First-principles data

Crystal  Case  Method  Remark  Dopant or impurity segregation energy, bulk Ir substitutional site as zero (negative if trapped) [eV]
Pt at the Σ11 (113)[11̄0] symmetric tilt grain boundary of fcc Ir  substituted for Ir where the boundary is most open, one solute atom per 0.86 nm² of grain boundary  DFT-r2SCAN  this method missed its lab check  -0.18